Simulation summary

crystal & space group & case & method & remark & result \\
\hline
Ga$_{4}$P$_{3}$Sb & I$\bar{4}$2m & substitutional N on the P site ($\mathrm{N_{P}}$) (site 2 of 2), 1-in-12 replacement & PBE0 & - & calculated largest energy gap near the Fermi level 2.071 eV; calculated electronic gap between occupied and empty levels 2.071 eV \\
Ta$_{4}$CN$_{3}$ & P$\bar{6}$m2 & - & GGA-PBEsol & without LO-TO splitting & highest optical phonon frequency at Γ 693 cm^-1 \\
Mg$_{3}$Ba$_{4}$ & Cmmm & substitutional Pb on the Mg site ($\mathrm{Pb_{Mg}}$), 1-in-12 replacement & LDA & doubtful: it includes the strain energy of another functional's geometry & substitution energy -1.19 eV \\
Y$_{4}$Mg$_{5}$Ca & P4/mmm & (110) facet, 10.7 Å slab & HSE & doubtful: it includes the strain energy of another functional's geometry & E$_{surf}$ 0.93 J m-2 \\